Computed values

GaOPS₃ [P1] | r2SCAN shifted to the HSE06 gap | refractive index at long wavelengths 2.13 | electronic permittivity 4.56 | refractive index at 589 nm 2.21 | birefringence at long wavelengths 0.239 | birefringence at 589 nm 0.276 | Abbe number 21